initially bare Si0.5Ge0.5(100), with buckled dimers (p(2×2)), after adsorbing 4.9 HF per nm², removal of one surface atom as GeH(g), 1.23 nm² cell
functional: HSE06//r²SCAN+rVV10
remark: not checked against measurements; a rebuilt layer, which a real surface needn't reach; an upper bound; one random arrangement of the alloy
minimum removal energy over the sites sampled, any ligands coming from the surface: 4.64 eV

initially bare Cu(100), after adsorbing 3.9 O per nm², removal of one surface atom as CuO(g), 1.01 nm² cell
functional: rev-vdW-DF2//r²SCAN+rVV10
remark: not checked against measurements; an upper bound
minimum removal energy over the sites sampled, any ligands coming from the surface: 5.78 eV